First-principles data

1. tetragonal BaFSe2Sn [P4/nmm]: r²SCAN+rVV10 unscreened plasma energy of the conduction electrons 2.75 eV, smallest eigenvalue of the unscreened plasma frequency tensor 0.07 eV, lowest plasmon frequency 1.05 eV, onset of interband transitions 0.69 eV, transparency bandwidth above the plasmon resonance 0.00 eV, solar absorptivity of the opaque material 67 %
2. tetragonal NiZn4 [I4/m]: DFT-r2SCAN unscreened plasma energy of the conduction electrons 6.43 eV, smallest eigenvalue of the unscreened plasma frequency tensor 6.31 eV, lowest plasmon frequency 13.41 eV, localised surface plasmon Q factor (−ε1/ε2) for 633 nm light 0.29, solar absorptivity of the opaque material 31 %, luminous transmittance of a 10 nm thick film 16 %
3. monoclinic Ca2In2Ni [C2/m]: DFT-r2SCAN unscreened plasma energy of the conduction electrons 3.72 eV, smallest eigenvalue of the unscreened plasma frequency tensor 2.45 eV, lowest plasmon frequency 11.37 eV, localised surface plasmon Q factor (−ε1/ε2) for 633 nm light 0.52, solar absorptivity of the opaque material 37 %, luminous transmittance of a 10 nm thick film 32 %
4. orthorhombic CoGa2In [Cmcm]: DFT-r2SCAN unscreened plasma energy of the conduction electrons 4.24 eV, smallest eigenvalue of the unscreened plasma frequency tensor 3.07 eV, lowest plasmon frequency 14.29 eV, solar absorptivity of the opaque material 43 %, luminous transmittance of a 10 nm thick film 14 %, energy width ΔE of the hyperbolic window 0.06 eV
5. hexagonal Ga3La3NiSn2 [P-62m]: DFT-r2SCAN unscreened plasma energy of the conduction electrons 2.97 eV, smallest eigenvalue of the unscreened plasma frequency tensor 2.91 eV, lowest plasmon frequency 13.00 eV, solar absorptivity of the opaque material 45 %, luminous transmittance of a 10 nm thick film 22 %, energy width ΔE of the hyperbolic window 0.00 eV
6. orthorhombic Ag2Cl2I [Immm]: r²SCAN+rVV10 unscreened plasma energy of the conduction electrons 2.68 eV, smallest eigenvalue of the unscreened plasma frequency tensor 0.72 eV, lowest plasmon frequency 2.58 eV, onset of interband transitions 0.44 eV, transparency bandwidth above the plasmon resonance 2.09 eV, localised surface plasmon Q factor (−ε1/ε2) for 633 nm light 2.3
7. tetragonal As3Ir4La2Zn [P-4m2]: DFT-r2SCAN unscreened plasma energy of the conduction electrons 3.12 eV, smallest eigenvalue of the unscreened plasma frequency tensor 2.15 eV, lowest plasmon frequency 15.27 eV, solar absorptivity of the opaque material 50 %, luminous transmittance of a 10 nm thick film 26 %, energy width ΔE of the hyperbolic window 0.00 eV
8. hexagonal CuSb2Sc6 [P-62m]: DFT-r2SCAN unscreened plasma energy of the conduction electrons 2.17 eV, smallest eigenvalue of the unscreened plasma frequency tensor 1.50 eV, lowest plasmon frequency 14.62 eV, solar absorptivity of the opaque material 53 %, luminous transmittance of a 10 nm thick film 39 %, energy width ΔE of the hyperbolic window 0.00 eV
9. La2Pd6B [P-3m1]: DFT-r2SCAN unscreened plasma energy of the conduction electrons 3.34 eV, smallest eigenvalue of the unscreened plasma frequency tensor 3.08 eV, lowest plasmon frequency 9.83 eV, solar absorptivity of the opaque material 51 %, luminous transmittance of a 10 nm thick film 23 %, energy width ΔE of the hyperbolic window 0.00 eV
10. CaRhAs [I41md]: DFT-r2SCAN unscreened plasma energy of the conduction electrons 3.27 eV, smallest eigenvalue of the unscreened plasma frequency tensor 3.21 eV, lowest plasmon frequency 14.41 eV, localised surface plasmon Q factor (−ε1/ε2) for 633 nm light 0.23, solar absorptivity of the opaque material 46 %, luminous transmittance of a 10 nm thick film 34 %
11. tetragonal CrPPd4Pt [P4/mmm]: DFT-r2SCAN unscreened plasma energy of the conduction electrons 4.13 eV, smallest eigenvalue of the unscreened plasma frequency tensor 3.87 eV, localised surface plasmon Q factor (−ε1/ε2) for 633 nm light 0.02, solar absorptivity of the opaque material 40 %, luminous transmittance of a 10 nm thick film 18 %, energy width ΔE of the hyperbolic window 0.00 eV
12. CaAu4Ge2 [C2/m]: DFT-r2SCAN unscreened plasma energy of the conduction electrons 4.12 eV, smallest eigenvalue of the unscreened plasma frequency tensor 3.08 eV, lowest plasmon frequency 11.78 eV, localised surface plasmon Q factor (−ε1/ε2) for 633 nm light 0.17, solar absorptivity of the opaque material 40 %, luminous transmittance of a 10 nm thick film 20 %